First-principles data

| compound | symmetry | functional | result |
|---|---|---|---|
| CsRaBiTeO$_6$ | P4/nmm, tetragonal | r2SCAN meta-GGA | ρ 8.10 g cm⁻³; cohesion energy 4.13 eV atom⁻¹ |
| Cu$_2$CdSiSe$_4$ | P$\bar{4}$2m, tetragonal | r2SCAN+rVV10 | ρ 5.46 g cm⁻³; energy relative to the most stable decomposition products 41 meV atom⁻¹; cohesion energy 3.57 eV atom⁻¹ |